DFT results

Q: What does r2SCAN+rVV10 give for a single W adatom on monolayer MoTe2 (remark: this method missed its lab check on metal adatoms; one such structure, met by chance)?
A: The adsorption energy vs. the gas-phase atom in the incorporated or restructured geometry is -4.987 eV.

Task: estimate the r2SCAN+rVV10 result for a single Ti adatom on monolayer MoS2 (remark: this method missed its lab check on metal adatoms; functionals disagree on its spin; one such structure, met by chance).
Answer: adsorption energy vs. the gas-phase atom in the incorporated or restructured geometry -3.065 eV

Q: What does r2SCAN+rVV10 give for stepped Mo(110) with a single Mo adatom and a close-packed step having Mg at every second edge position (remark: this method missed its lab check on metal adatoms; the slab's magnetism may be an artefact; the added element's arrangement is assumed; one such structure, met by chance)?
A: The adsorption energy vs. the gas-phase atom in the incorporated or restructured geometry is -6.395 eV.

Q: What does r2SCAN+rVV10 give for a single Ir adatom on bare InP(110) (remark: this method missed its lab check on metal adatoms; one such structure, met by chance)?
A: The adsorption energy vs. the gas-phase atom in the incorporated or restructured geometry is -6.338 eV.

Q: What does r2SCAN+rVV10 give for a single Mo adatom on Cu(100) with Ir in a quarter of its top layer (remark: this method missed its lab check on metal adatoms; functionals disagree on its spin; the added element's arrangement is assumed; one such structure, met by chance)?
A: The adsorption energy vs. the gas-phase atom in the incorporated or restructured geometry is -5.096 eV.

Task: estimate the r2SCAN+rVV10 result for a single Mo adatom on W(110), with half a layer of O in threefold hollows (2×1) (remark: this method missed its lab check on metal adatoms; one such structure, met by chance).
Answer: adsorption energy vs. the gas-phase atom in the incorporated or restructured geometry -3.880 eV

Task: estimate the rev-vdW-DF2 result for a single Mo adatom on bare tetragonal W2N(001), of the β-Mo2N type (remark: the same calculation in r2SCAN+rVV10 missed its lab check on metal adatoms; the surface is metastable, as it has a lower form; one such structure, met by chance).
Answer: adsorption energy vs. the gas-phase atom in the incorporated or restructured geometry -6.273 eV

Task: estimate the GGA-PBEsol result for Ru adatom on Ru(0001) at a B step with a triangular microfacet and In at every third edge site (remark: the same calculation in r2SCAN+rVV10 missed its lab check on metal adatoms; functionals disagree on its spin; the added element's arrangement is assumed; one such structure, met by chance).
Answer: adsorption energy vs. the gas-phase atom in the incorporated or restructured geometry -7.371 eV

Task: estimate the r2SCAN+rVV10 result for a single Mn adatom on Si(100)-(2×1):Cl (1 Cl per Si dimer atom) (remark: this method missed its lab check on metal adatoms; one such structure, met by chance).
Answer: adsorption energy vs. the gas-phase atom in the incorporated or restructured geometry -2.831 eV

Task: estimate the GGA-PBEsol result for Rh/Rh(111), single adatom at a B-type step with alternating Rh and Al edge atoms (remark: the same calculation in r2SCAN+rVV10 missed its lab check on metal adatoms; the added element's arrangement is assumed; one such structure, met by chance).
Answer: adsorption energy vs. the gas-phase atom in the incorporated or restructured geometry -6.214 eV